methyl-terminated amorphous SiO2 with residual OH (2.8 Si-CH3 and 1.4 OH per nm²), a model of SiOCH, reaction O-H* + SiHCl3 → O-SiHCl2* + HCl, in-plane cell area 1.45 nm² by r²SCAN+rVV10 (remark: one patch of a glass that a learned potential made; the slab may have a lower form) => H-Cl distance at the transition state (a bond that the reaction forms) 1.87 Å, Si-O distance at the transition state (a bond that the reaction forms) 1.78 Å, O-H distance at the transition state (a bond that the reaction breaks) 1.03 Å, Si-Cl distance at the transition state (a bond that the reaction breaks) 2.42 Å, lower bound on the transition state's imaginary frequency 99 cm-1, zero-point correction to the transition-state energy (relative to the separated reactants) -0.01 eV
silicon (100) surface, 2×1 dimer reconstruction, with one hydrogen atom on each dimer atom, reaction Si-H* + HfCl4 → Si-HfCl3* + HCl, in-plane cell area 1.18 nm² by r²SCAN+rVV10 => H-Cl distance at the transition state (a bond that the reaction forms) 1.36 Å, Hf-Si distance at the transition state (a bond that the reaction forms) 2.75 Å, Si-H distance at the transition state (a bond that the reaction breaks) 2.24 Å, lower bound on the transition state's imaginary frequency 239 cm-1